Calculated properties

CrTi3C3N (Cm, no. 8), neutral nitrogen vacancy defect, supercell size: 32 atoms | DFT (PBEsol) | density of states within about 0.4 eV of the Fermi level: 0.351 states/eV per atom | spin polarisation near the Fermi level: 8.48 % | net spin moment of the cell: 1.663 μB | largest spin moment on one atom: 1.092 μB
Ti12PtIn3 (P4/mmm, no. 123) | HSE06 hybrid DFT | density of states within about 0.4 eV of the Fermi level: 0.913 states/eV per atom
Sc3NiGa3Si2 (P31m, no. 157), neutral scandium vacancy defect, supercell size: 27 atoms | TM | density of states within about 0.4 eV of the Fermi level: 0.393 states/eV per atom
Ag3Te (Pm-3m) | r2SCAN+SOC (remark: doubtful) | density of states within about 0.4 eV of the Fermi level: 0.209 states/eV per atom
beta′-Mg9Si5, calcium-for-magnesium substitution (4-fold site), on 1 of 18 sublattice sites | optPBE-vdW | density of states within about 0.4 eV of the Fermi level: 0.106 states/eV per atom
MnCo2Ga3 (P4/mmm, no. 123), neutral manganese vacancy defect, supercell size: 24 atoms | r2SCAN meta-GGA (remark: doubtful) | density of states within about 0.4 eV of the Fermi level: 0.447 states/eV per atom | spin polarisation near the Fermi level: -16.24 % | net spin moment of the cell: 8.131 μB | largest spin moment on one atom: 3.466 μB
HfCo2B2 (I4/mmm, no. 139), rhodium-for-cobalt substitution, Rh doping level: 25% | DFT (PBEsol) | density of states within about 0.4 eV of the Fermi level: 0.450 states/eV per atom
TiNi12 (I4/mmm, no. 139) | DFT (PBEsol) | density of states within about 0.4 eV of the Fermi level: 1.598 states/eV per atom | spin polarisation near the Fermi level: -38.87 % | largest spin moment on one atom: 0.478 μB
body-centered cubic vanadium | PBEsol+SOC | density of states within about 0.4 eV of the Fermi level: 1.684 states/eV per atom
chromium gallium carbide MAX phase, lithium-for-gallium substitution, on 1 of 8 sublattice sites | DFT (PBEsol) | density of states within about 0.4 eV of the Fermi level: 0.825 states/eV per atom
Ti2RuAl3 (P63/mmc) | rev-vdW-DF2 | density of states within about 0.4 eV of the Fermi level: 0.936 states/eV per atom
Nb13Rh3 (Amm2, no. 38), silver-for-rhodium substitution (next to 12 Nb and 2 Rh), on 1 of 6 sublattice sites | r2SCAN+SOC | density of states within about 0.4 eV of the Fermi level: 0.817 states/eV per atom